Formula	Symmetry	System	Functional	Remark	Result	measured
Bi2Ga2Ca	P6_3/mmc, No. 194	-	r2SCAN+rVV10	-	density of states within about 0.2 eV of the Fermi level 0.038 states/eV per atom	-
Pt2B	P4/mmm, No. 123	-	r²SCAN	-	bulk modulus 273 GPa	-
Ni2Te	Cmcm	on the lattice of Ni2Se	PBEsol+DMFT	-	largest lasting moment of a d shell in the paramagnet 0.136 μB; largest instantaneous moment of a d shell 0.999 μB; mass enhancement of the quasiparticles 1.485	-
GaFe2La	P6_3/mmc, No. 194	on the lattice of LaFe2Si	LAK	-	magnetic moment 1.1 μB per atom	-
Rh2MnYLa	Pmmn, No. 59	-	GGA-PBEsol	-	volume 20 Å³ per atom	-
Ti2MgO4	Cmcm, No. 63	+3% biaxial strain in the (001) plane	GGA-PBEsol	-	density of states within about 0.4 eV of the Fermi level 0.463 states/eV per atom; energy relative to the unstrained cell 20.82 meV/atom; mean in-plane stress, positive in tension 11.30 GPa	-
ordered Cd0.25Zn0.75S0.75Se0.25	P3m1, No. 156	-	GGA-PBEsol	-	hole mass (harmonic mean over directions) 0.367 m_e; shear modulus (Hill average) 26.83 GPa; Young's modulus (Hill average) 71.22 GPa; elastic constant C11 104.2 GPa; elastic constant C12 50.79 GPa	-
TiIrCoAl	F-43m	-	optPBE-vdW	-	density of states within about 0.2 eV of the Fermi level 0.362 states/eV per atom; mean Fermi velocity 3.473 10⁵ m/s; spin polarisation near the Fermi level 87.34 %; shear modulus (Hill average) 88.06 GPa; Young's modulus (Hill average) 230.0 GPa; elastic constant C11 275.9 GPa	-
C5FeO5	C2/c, No. 15	at 2 GPa	r2SCAN+rVV10	-	computed band gap 3.7 eV	-
rocksalt gallium(III) arsenide	Fm-3m, No. 225	-	r2SCAN+SOC	-	computed band gap 0.0 eV	GaAs (phase not stated): band gap 1.42 eV (298 K, direct, intrinsic)
NiCu5	R32	-	r²SCAN	-	formation energy 0.0 eV per atom	-
ordered Sn0.125Ge0.875	P-4m2, No. 115	-	r²SCAN	-	elastic constant C44 57.17 GPa; Poisson's ratio (Hill average) 0.211; Vickers hardness (empirical estimate) 7.081 GPa; longitudinal speed of sound in a polycrystal 4.888 km/s; transverse speed of sound in a polycrystal 2.957 km/s; elastic Debye temperature 336.1 K	-
C14H14N4O6	P-1, No. 2	-	HSE06+D3	-	computed smallest direct gap 3.603 eV	-
InPt6Mn	P4/mmm, No. 123	-	MS-B86bl	-	computed band gap 0.0 eV	-
Bi4Cd5Sr	P-3m1, No. 164	+1% uniaxial strain along [11-20]	SevenNet-0 (machine-learned potential)	doubtful: the cells may differ in a second way, such as a distortion that only some of them made, so their differences needn't come from the stated change	volume 33 Å³ per atom	-
Ag3RhSr4	R-3m, No. 166	-	optB86b-vdW	-	density of states within about 0.2 eV of the Fermi level 0.540 states/eV per atom	-